Hf$_{2}$ZrSnSe$_{8}$, 2D form
functional: PBE
remark: doubtful: it includes the strain energy of another functional's geometry
mixing energy relative to isostructural HfZrSe$_{4}$ and HfSnSe$_{4}$ sheets: 12.46 meV/atom